| Formula | Symmetry | Case | Theory | Result |
|---|---|---|---|---|
| BaNaSeF | P4/nmm, No. 129 | lattice fixed to that of NaBaTeF | DD-PBE0 | calculated energy gap 4.0 eV |
| Al2Se5 | I4/m, No. 87 | +0.5% (001) biaxial strain | GGA-PBEsol | cell volume per atom 24 A^3/atom |